{"formula": "Y2VO5", "sg": "#15", "xc": "r2SCAN+U", "ΔHf [eV atom⁻¹]": -3.40}
{"formula": "Pd5Ge", "sg": "C2/m", "xc": "r2SCAN", "ΔHf [eV atom⁻¹]": -0.31}
{"formula": "Y3AgS", "sg": "#62", "xc": "r2SCAN", "ΔHf [eV atom⁻¹]": -1.02}
{"formula": "MnPd4", "sg": "Cmmm", "xc": "r2SCAN", "ΔHf [eV atom⁻¹]": -0.30}
{"formula": "Co2GaGe", "sg": "#225", "xc": "r2SCAN", "ΔHf [eV atom⁻¹]": -0.06}
{"formula": "Cu2SiTeS2", "sg": "#36", "xc": "r2SCAN", "ΔHf [eV atom⁻¹]": -0.37}
{"formula": "NaInTe2", "sg": "#166", "xc": "r2SCAN+rVV10", "ΔHf [eV atom⁻¹]": -0.70}
{"formula": "SrSi2O5", "sg": "P-1", "xc": "r2SCAN+rVV10", "ΔHf [eV atom⁻¹]": -3.15}
{"formula": "AlSiCN", "sg": "Pmc21", "xc": "r2SCAN+rVV10", "ΔHf [eV atom⁻¹]": -0.88}
{"formula": "CeCoGe", "sg": "P4/nmm", "xc": "PBEsol", "ΔHf [eV atom⁻¹]": -0.58}
{"formula": "Nb3AsTe3", "sg": "#176", "xc": "r2SCAN", "ΔHf [eV atom⁻¹]": -0.64}
{"formula": "CsAu3Si2", "sg": "#59", "xc": "r2SCAN", "ΔHf [eV atom⁻¹]": -0.25}
{"formula": "Mn3Fe9Rh", "sg": "#1", "xc": "r2SCAN", "ΔHf [eV atom⁻¹]": 0.05}
{"formula": "UCu4Si2", "sg": "#58", "xc": "r2SCAN", "ΔHf [eV atom⁻¹]": -0.24}
{"formula": "ScTi15O32", "sg": "#115", "xc": "r2SCANh", "ΔHf [eV atom⁻¹]": -3.32}
{"formula": "PbSn3", "sg": "P-4m2", "xc": "r2SCAN+rVV10", "ΔHf [eV atom⁻¹]": 0.09}
{"formula": "Ba7W4O19", "sg": "#12", "xc": "r2SCAN", "ΔHf [eV atom⁻¹]": -2.94}
{"formula": "Ti3GaC", "sg": "#63", "xc": "r2SCAN", "ΔHf [eV atom⁻¹]": -0.76}
{"formula": "RbAgCO3", "sg": "#73", "xc": "r2SCAN", "ΔHf [eV atom⁻¹]": -1.41}
{"formula": "Ti3GeO8", "sg": "Cmmm", "xc": "r2SCAN", "ΔHf [eV atom⁻¹]": -2.92}
{"formula": "ordered Hf0.5Zr1.5N", "sg": "#164", "case": "no spin", "xc": "r2SCAN", "ΔHf [eV atom⁻¹]": -1.34}
{"formula": "NaTa3O8", "sg": "P21/m", "xc": "r2SCAN", "ΔHf [eV atom⁻¹]": -2.86}
{"formula": "RhAlGe", "sg": "#11", "xc": "r2SCAN", "ΔHf [eV atom⁻¹]": -0.48}
{"formula": "Mo9NiSi6", "sg": "I-42m", "xc": "r2SCAN", "ΔHf [eV atom⁻¹]": -0.38}
{"formula": "rhombohedral Bi2Se3", "sg": "#166", "measured": "formation enthalpy -140.2 kJ/mol", "xc": "r2SCAN+D4", "ΔHf [eV atom⁻¹]": -0.44}
{"formula": "Hf2Sn", "sg": "#62", "xc": "r2SCAN", "ΔHf [eV atom⁻¹]": -0.36}
{"formula": "RbPdCd3", "sg": "#166", "xc": "r2SCAN+rVV10", "ΔHf [eV atom⁻¹]": -0.17}
{"formula": "CoCr4Sn3(PO4)8", "sg": "#8", "xc": "r2SCAN+U", "ΔHf [eV atom⁻¹]": -2.27}
{"formula": "In15ReSe16S8", "sg": "#1", "xc": "r2SCAN+rVV10", "ΔHf [eV atom⁻¹]": -0.53}
{"formula": "Cu7Si2", "sg": "P-3m1", "xc": "r2SCAN", "ΔHf [eV atom⁻¹]": -0.02}
{"formula": "FeCo4Al3", "sg": "#229", "xc": "revTPSS", "ΔHf [eV atom⁻¹]": -0.46}
{"formula": "TcPdAl2", "sg": "#123", "xc": "r2SCAN", "ΔHf [eV atom⁻¹]": -0.71}